Simulation summary

Compound  Space group  System  Method  Remark  Specific surface energy [J/m²]  experimental value
α-Si3N4  P31c  (10-10) surface  DFT-r2SCAN  may be polar  2.86  Si3N4 (phase not stated): mean surface energy 1.8 J/m² (powder, clean, not oxidised)
Ge11 O48 Ru1 Si12  C2, no. 5  (1 0 0) slab  DFT-r2SCAN  perhaps lowered by a distortion  1.18  -